Calculated properties

yttrium aluminum nitride (YAl3N4) (Cm, monoclinic), rhodium incorporated on the aluminum sublattice, an ordered alloy, on the 2a site with 4 N neighbours at a mean 1.95 Å
functional: DD-RSH-CAM
shortest Rh–N separation, defect charge -1: 2.14 angstrom
off-center displacement of Rh (charge state -1): 0.09 angstrom
shortest Rh–N separation, defect charge -2: 2.18 angstrom
off-center displacement of Rh (charge state -2): 0.09 angstrom